DFT results

We ran r2SCAN on an In atom (neighbours O at 2.05, 2.09, 2.12, 2.12 and 2.23 Å; nearest metal Zn at 2.97 Å) in amorphous InGaZnO<sub>4</sub> (quenched, defect-free, sample ID 3) (remark: not checked against measurements; a learned potential made the glass) and found that its initial-state In 1s binding-energy shift (relative to its element's mean in the defect-free film) is -0.03 eV. We ran r2SCAN on an In atom (bonded to 6 O; 3.82 Å from the defect) at an O vacancy holding two H (charge 0; as two H on metals; the missing O was bonded to 3 In and 1 Zn; nearest metals In at 2.1 Å, In at 2.2 Å, Zn at 2.3 Å, In at 3.1 Å and In at 3.2 Å) in amorphous In-Ga-Zn-O (In:Ga:Zn = 10:1:1) (remark: not checked against measurements; a learned potential made the glass; with the core hole its sign may differ) and found that its initial-state In 1s binding-energy shift (relative to its element's mean in the defect-free film) is -0.32 eV and its initial-state In 1s binding-energy shift (relative to the same atom without the defect) is -0.29 eV. When an In atom (bonded to 5 O and 1 H; to 6 O without the defect; 2.28 Å from the defect) at interstitial H (charge -1; as H on metal; nearest metals In at 1.8 Å, In at 2.3 Å, Zn at 2.4 Å, Zn at 3.0 Å and Zn at 3.1 Å) in amorphous In-Ga-Zn-O (In:Ga:Zn = 2:1:1) is calculated with r2SCAN (remark: not checked against measurements; a learned potential made the glass; usually not the lowest form at this charge; without the cell's charged background, about 0.2 eV higher per unit of positive charge; with the core hole its sign may differ), the initial-state In 1s binding-energy shift (relative to its element's mean in the defect-free film) is 0.33 eV and the initial-state In 1s binding-energy shift (relative to the same atom without the defect) is 0.28 eV. When an In atom (bonded to 6 O; 3.01 Å from the defect) at interstitial H (charge +1; as a hydroxyl; nearest metals In at 2.7 Å, In at 2.8 Å, In at 2.8 Å, In at 3.0 Å and In at 3.0 Å) in amorphous InGaO_x (In/Ga = 3/1) is calculated with r2SCAN (remark: not checked against measurements; a learned potential made the glass; includes a lasting rearrangement of the glass; without the cell's charged background, about 0.2 eV higher per unit of positive charge; with the core hole its sign may differ), the initial-state In 1s binding-energy shift (relative to its element's mean in the defect-free film) is -0.18 eV and the initial-state In 1s binding-energy shift (relative to the same atom without the defect) is 0.23 eV. When an In atom (bonded to 6 O; 2.82 Å from the defect) at interstitial H (charge -1; as a hydroxyl; nearest metals In at 2.7 Å, In at 2.8 Å, In at 2.9 Å, In at 3.0 Å and In at 3.1 Å) in amorphous In<sub>2</sub>O<sub>3</sub> is calculated with r2SCAN (remark: not checked against measurements; a learned potential made the glass; it may ionize in a larger cell; metals trap two of the electrons, and in HSE06 such forms are almost never as stable as charge +1; without the cell's charged background, about 0.2 eV higher per unit of positive charge; with the core hole its sign may differ), the initial-state In 1s binding-energy shift (relative to its element's mean in the defect-free film) is 0.14 eV and the initial-state In 1s binding-energy shift (relative to the same atom without the defect) is 0.05 eV. We ran r2SCAN on an In atom (bonded to 5 O; to 6 O without the defect; 2.83 Å from the defect) at an O vacancy holding one H (charge +1; as H on metal; the missing O was bonded to 3 In and 1 Ga; nearest metals In at 2.2 Å, In at 2.3 Å, Zn at 2.8 Å, In at 2.8 Å and Ga at 3.3 Å) in amorphous In-Ga-Zn oxide (In:Ga:Zn = 4:1:1) (remark: not checked against measurements; a learned potential made the glass; without the cell's charged background, about 0.2 eV higher per unit of positive charge; with the core hole its sign may differ) and found that its initial-state In 1s binding-energy shift (relative to its element's mean in the defect-free film) is 0.16 eV and its initial-state In 1s binding-energy shift (relative to the same atom without the defect) is 0.24 eV.